anatase titanium dioxide (I41/amd, no. 141), Fe replacing Ti, charge 0, spin 2, about D2d symmetry, nucleus: Fe with 6 O at 1.83 to 1.98 Å, part of the defect and with the most spin
functional: PBEsol on HSE06 geometries
remark: transition-metal guests' couplings missed their lab check; the orbital term is left out, and may be large
isotropic hyperfine constant a of iron-57: -15.5 MHz
b(⁵⁷Fe) in A∥ = a + 2b: -4.03 MHz

amorphous mixed oxide of indium, gallium and zinc in the atomic proportions 1:3:2, O atom (bonded to 1 In, 1 Ga and 2 Zn; 3.34 Å from the defect) at an O vacancy (charge 0; the missing O was bonded to 1 In, 1 Ga and 1 Zn; nearest metals Ga at 1.4 Å, Zn at 1.6 Å, In at 2.4 Å, Ga at 3.1 Å and In at 3.4 Å)
functional: HSE06 on r2SCAN geometries
remark: such values missed their lab check; a learned potential made the glass
¹⁷O C_Q: -2.78 MHz

CHC overlayer on Cu(111), simulation cell of 0.9 nm² in the surface plane
functional: rev-vdW-DF2
adsorbate formation energy averaged over the layer, 1.1 nm⁻², with chemical potentials set by CH4(g) and H2(g): 3.88 eV
adsorbate formation energy averaged over the layer, 4.4 nm⁻², with chemical potentials set by CH4(g) and H2(g): 3.93 eV
adsorbate formation energy averaged over the layer, 5.5 nm⁻², with chemical potentials set by CH4(g) and H2(g): 3.97 eV
adsorbate formation energy averaged over the layer, 6.7 nm⁻², with chemical potentials set by CH4(g) and H2(g): 4.03 eV
adsorbate formation energy averaged over the layer, 7.8 nm⁻², with chemical potentials set by CH4(g) and H2(g): 4.07 eV
adsorbate formation energy averaged over the layer, 8.9 nm⁻², with chemical potentials set by CH4(g) and H2(g): 4.20 eV

antiparallel bilayer ZrSe2 sliding from AbC AcB to AbC BaC stacking, under a normal load of 1 GPa, stacking sequence read from the bottom, uppercase = anion
functional: DFT (LDA)
remark: not checked against measurements; rough, as the gap is nearly or fully closed
shear DW energy (FK model): 0.734 eV/nm
γ_DW (tensile, Frenkel-Kontorova): 1.155 eV/nm
tensile DW width (FK model): 5.81 nm

alpha-calcium, r2SCAN-relaxed structure
functional: r2SCAN + Boltzmann transport with a constant relaxation time
remark: this method missed its lab check on Hall coefficients for a constant mean free path
ordinary R_H at 295 K (low-field limit, negative if electron-like): -3.40 ×10⁻¹⁰ m³/C

hexagonal YAgSi (P-62m, no. 189), r2SCAN-relaxed structure
functional: LAK
average carrier speed at the Fermi level: 3.62 ×10⁵ m/s

gaseous HfCp2(OH)2⁻, doublet, anion of: bis(cyclopentadienyl)dihydroxohafnium
functional: ωB97X-D3(BJ)
remark: more diffuse functions might bind the anion more; the ion is at best metastable
zero-point vibrational energy (ZPVE): 5.250 eV

adsorbate-free Ru(0001), Si atom (in SiH; bonded to H, and to 3 Ru of the surface) of reacted SiH4 (split into SiH (on Ru) and 3 × H (on Ru)), adsorbed at an areal density of 0.99/nm²
functional: r2SCAN+rVV10
remark: other products may be lower
silicon–hydrogen bond length: 1.49 angstrom
adsorbate–substrate bond distance d(Si–Ru): 2.35 angstrom
height above the topmost non-hydrogen atom of the adsorbate-free surface: 1.8 angstrom

aqueous [Te(HPO4)(OH)5]⁻, octahedral, singlet, ligand bound by 1 phosphoryl O, protonated at phosphoryl O; ligand, in any protonation state: phosphate
functional: B3LYP-D4/C-PCM with no outer waters
bond length from Te to the ligand's phosphoryl O: 1.997 Å
shortest tellurium–hydroxide bond length: 1.942 angstrom
longest Te–OH bond length: 1.989 angstrom

the aqueous cleavage of the Si-C bond of Si(CH2SiH3)2(OH)-CH2SiH3 (a cluster model of SiC or SiCO) by OH⁻, 3 further explicit waters, etchant at 1 mol/L, associative path
functional: ωB97M-V/SMD//B3LYP-D4
remark: this method missed its lab check
reactant complex (RC) electronic energy relative to infinitely separated reactants: -71.8 kJ mol⁻¹
ΔE‡_el (separated reactants → TS1, Si-O bond formation): -9.9 kJ mol⁻¹
electronic energy of the adduct intermediate relative to the separated reactants: -27.5 kJ mol⁻¹
ΔE(TS2, Si–C cleavage + H transfer) vs. separated reactants: 47.0 kJ mol⁻¹
product complex (PC) electronic energy relative to infinitely separated reactants: -149.4 kJ mol⁻¹

amorphous In-Ga oxide (In:Ga = 1:5), Ga atom (bonded to 4 O; to 5 O without the defect; 3.66 Å from the defect) at an O vacancy (charge 0; the missing O was bonded to 1 In and 3 Ga; nearest metals Ga at 1.3 Å, In at 2.2 Å, Ga at 2.4 Å, Ga at 3.0 Å and In at 3.5 Å)
functional: LAK on r2SCAN geometries
remark: such values missed their lab check; a learned potential made the glass
⁷¹Ga C_Q: -26.2 MHz

clean tungsten (110) surface, reaction HfCp(NMe2)3 → C11H22HfN3* + H* (by C-H scission; HfCp(NMe2)3 = (cyclopentadienyl)tris(dimethylamido)hafnium) at a full inhibitor layer of N,N-dimethylaniline (bound by PhNMe2 → C8H10N* + ½ H2; 2.0 per nm²), lateral cell area: 1.48 nm²
functional: optB88-vdW//r2SCAN+rVV10
remark: not checked against measurements; a product has no bond to the surface, and might desorb
energy of the adsorbed products relative to the separated reactants: -0.10 eV

clean cobalt (0001) surface, full inhibitor layer of butanal (bound by butanal → C4H7O* + ½ H2), inhibitor coverage 6.1 nm⁻² (molecules), 1.47 nm² cell
functional: rev-vdW-DF2//r2SCAN+rVV10
remark: r2SCAN+rVV10 missed its lab check on layers' densities and losses
mean reaction energy per molecule: -0.79 eV
reaction energy of re-inserting the least stable molecule into the layer: -0.91 eV

amorphous InGaZnO4, In atom (bonded to 6 O; 3.77 Å from the defect) at an O vacancy (charge +2; the missing O was bonded to 2 In and 1 Ga; nearest metals Ga at 2.4 Å, In at 2.5 Å, In at 2.5 Å, Ga at 3.0 Å and Zn at 3.1 Å)
functional: HSE06 on r2SCAN geometries
remark: such values missed their lab check, which had only other elements; a learned potential made the glass
¹¹⁵In quadrupolar coupling constant C_Q: -211 MHz

single N-for-O substitution in an amorphous oxide with cation composition In:Ga:Zn = 4:2:3, original O-site coordination: Ga, Zn and In at 1.83, 2.03 and 2.18 Å, respectively
functional: DFT (r2SCAN)
remark: a learned potential made the glass; not checked against measurements, and a related check on crystals missed; the RPA puts such levels lower in energy; one site in one model
(+1/−1) transition level below the conduction band: 0.37 eV

reaction Al(CH3CH(CH2)CH3)(CH2CHCH2)* → Al(CH2CHCH2)* + CH3CH(CH2)CH3* on Al/Ni-terminated NiAl(110)
functional: optB88-vdW//rev-vdW-DF2
remark: the same calculation in rev-vdW-DF2 missed its lab check
intrinsic activation energy of the surface step, from the adsorbed reactant: 0.69 eV

gas-phase dissociative electron attachment e⁻ + Hf(SiMe3)Cl3 → HfCl3 + SiMe3⁻
functional: PBE0-D3(BJ)//ωB97X-D3(BJ)
remark: not checked against measurements
thermodynamic threshold energy at 0 K: 1.94 eV

hydrolysis of the Si–O bond in the SiO2 cluster model SiF3-OSiH3 by H2O in aqueous solution, in neat water with 3 additional explicit waters, associative route
functional: PBE0-D3(BJ)/SMD//B3LYP-D4
remark: this method missed its lab check
G_rel of the reactant complex (RC) at 25 °C, with the infinitely separated reactants set to zero: 24.1 kJ mol⁻¹
Gibbs energy of activation Δ‡G for TS1 measured from the isolated reactants (formation of the Si-O bond, 25 °C): 30.8 kJ mol⁻¹
G(first intermediate, adduct) − G(separated reactants) at 25 °C: 10.7 kJ mol⁻¹
Gibbs free energy of the second intermediate (adduct) relative to the separated reactants at 25 °C: 4.5 kJ mol⁻¹
ΔG(TS3, Si–O cleavage + H transfer) vs. separated reactants at 25 °C: 31.8 kJ mol⁻¹
Gibbs energy ΔG of the post-reactive complex relative to the reactants at infinite separation (25 °C): 13.1 kJ mol⁻¹

clean (110) surface of rutile-phase SnO2 following HCl adsorption to a coverage of 1.6 molecules/nm², removal of one surface atom as H2O(g), lateral cell area of 1.29 nm²
functional: r2SCAN+rVV10
remark: not checked against measurements; an upper bound; sensitive to the slab's thickness
lowest-energy removal cost among the sites examined, any ligands taken off the surface: 4.99 eV

H-terminated Si(111) (one H per surface Si atom), etch step (*Si)GeF3 + HF(g) → *SiH + GeF4(g) (HF breaking the last Ge-Si back bond), periodic slab with a lateral area of 1.15 nm²
functional: r2SCAN+rVV10
remark: its k-points omit Γ, so the gap may be too wide
lowest unoccupied energy level of the slab relative to vacuum after the reaction step and removal of any gaseous product: -3.62 eV

bare TiN(100), reaction [C2H3O2]* + WF6 → F* + [C2H3O2]WF5* at a full inhibitor layer of acetic acid (bound by AcOH → C2H3O2* + ½ H2; 5.6 per nm²), less one molecule per cell,, 1.78 nm² cell, gas at 10 Pa
functional: transition-state theory on r2SCAN+rVV10
remark: not checked against measurements; from a constrained structure, not a true saddle; other bonds change too; with estimated vibrations
log10(k_rev/s⁻¹) at 400 °C: 10.6

ferroelectric lithium tantalate, La replacing Ta
functional: r2SCAN with HSE06 band edges
remark: less sure for a partly filled d or f shell; an unsure finite-size correction; the host's gap is unsure
(+4/+2) transition level above the valence band: 1.11 eV
(+4/+2) transition level below the conduction band: 4.33 eV

HfZrO4 (Pc), F on O's site next to a vacancy of Hf, polar orthorhombic phase, Hf and Zr in alternate (001) planes, charge -3, on the O site with 2 Hf at 2.04 to 2.13 Å and 1 Zr at 2.17 Å, atom: F with 1 Hf at 2.14 Å, 1 Zr at 2.16 Å and 3 O at 2.46 to 2.76 Å, part of the defect
functional: r2SCAN ΔSCF
remark: such values missed their lab check, which had only other elements
F 1s core-level binding energy shift relative to substitutional F on the O site in charge state +1: -1.82 eV
initial-state F 1s binding-energy shift with respect to the F_O defect with charge +1: -1.77 eV
F 1s XPS shift due to final-state effects (referenced to fluorine substituting for oxygen in the +1 charge state): -0.05 eV

reaction Al(N(CH3)2)2(iPr-amd)* → Al(N(CH3)2)2* + iPr-amd* on Al-terminated θ-CuAl2(001), iPr-amd: N,N'-diisopropylacetamidinate
functional: harmonic transition-state theory on RPBE//rev-vdW-DF2
remark: the surface itself rearranges; a much lower path may exist; DFT didn't follow the whole path
log10 k_fwd (s⁻¹) at 200 °C: -10.3
log10 k_fwd (s⁻¹) at 300 °C: -6.2
log10 k_fwd (s⁻¹) at 400 °C: -3.3
log₁₀(k_−1/s⁻¹), reverse step, per site with θ = 1 for each reacting adsorbate, T = 300 °C: -10.1
common logarithm of the reaction probability per molecule striking the surface from the gas at 300 °C: -28.6